Computed values

Compound	Method	Remark	Substitutional tantalum energy relative to the most stable tantalum state there [eV]	Energy of the Ta–vacancy pair on the Rh lattice sites above the Ta ground-state configuration there [eV]
Ta diffusion along the Σ7 (321)[-111] symmetric tilt grain boundary in fcc Rh	PBEsol	the same calculation in r2SCAN missed its lab check	0.00	1.03